First-principles data

r2SCAN+rVV10 predicts that the reaction [C4H3S]* + Ru(tmm)(CO)3 → [C4H3S]Ru(tmm)(CO)2* + CO (Ru(tmm)(CO)3 = tricarbonyl(trimethylenemethane)ruthenium) at a full inhibitor layer of thiophene (bound by thiophene → C4H3S* + ½ H2; 4.7 per nm²), less one molecule per cell, on clean (111) surface of copper (1.48 nm² cell) (remark: not checked against measurements) has a reaction energy before product desorption, relative to the separated reactants of 0.82 eV.